Simulation summary

r²SCAN+rVV10 run on α-cristobalite SiO2(101) with 4.9 Cl per nm², surface Si atom (bonded to 3 O, and to C of the adsorbate; 2.3 Å below the adsorbate-free surface's top heavy atom) beside reacted AlMe3 (split into C2H6AlCl (with Cl from the slab, with no bond to the surface) and CH3 (on Si)), coverage 0.61 per nm² (remark: other products may be lower) finished: min. Si-O bond distance = 1.63 Å, maximum bond distance r_max(Si–O) = 1.64 Å, Si(surface)-C(adsorbate) bond distance = 1.83 Å